First-principles data

Q: What does LAK on r2SCAN geometries give for a Zn atom (bonded to 3 O; to 4 O without the defect; 2.51 Å from the defect) at an O vacancy (charge 0; the missing O was bonded to 2 Ga and 2 Zn; nearest metals Ga at 1.5 Å, Ga at 1.6 Å, Zn at 2.5 Å, Zn at 3.3 Å and Zn at 3.6 Å) in InGaZnO4 (amorphous, low density, 5.24 g/cm³) (remark: such values missed their lab check; a learned potential made the glass)?
A: The electric quadrupole interaction constant C_Q(⁶⁷Zn) is 54.1 MHz.